Computed values

crystal	symmetry	functional	remark	formation energy [eV/atom]	experiment
In2GaAs2Sb	P-3m1	MACE-MPA-0 (machine-learned potential)	-	-0.02	-
AlGa3O6	Pm	LAK	doubtful: it includes the strain energy of another functional's geometry	-2.35	-
Ta2VC2Si	I4mm	MACE-MPA-0 (machine-learned potential)	-	-0.33	-
MgCaAl4O8	F-43m	MACE-MPA-0 (machine-learned potential)	-	-3.08	-
P5Br2	R-3m	MACE-MPA-0 (machine-learned potential)	doubtful: it includes the strain energy of another functional's geometry	0.18	-
CsRu2O6	Fd-3m	WC	doubtful: it includes the strain energy of another functional's geometry	-1.17	-
Ni2LiAg3H4	Amm2	DFT-PBEsol	-	0.05	-
Pb3Sn2ZnSe6	P4mm	DFT-PBEsol	-	-0.44	-
h-boron nitride	-	DFT (LDA)	doubtful: it includes the strain energy of another functional's geometry	-1.54	formation enthalpy = -254.4 kJ/mol (hexagonal, 298 K)
Ge2InSbS5	R3m	MACE-MPA-0 (machine-learned potential)	doubtful: it includes the strain energy of another functional's geometry	-0.28	-
Ba4HfSnZr2O12	P4/mmm	DFT (LDA)	doubtful: it includes the strain energy of another functional's geometry	-3.55	-
Ga3AlAs3Sb	Amm2	DFT-PBEsol	-	-0.27	-